{"compound": "LaLuCu2O2Se2", "space_group": "P4mm", "system": "-1.6% uniaxial strain along [100]", "method": "PET-MAD-S 1.6 (machine-learned potential)", "average volume per atom [A^3/atom]": 16.8}
{"compound": "RbMgSbBr6", "space_group": "P312", "method": "AM05", "remark": "doubtful", "me* [m_0]": 1.03}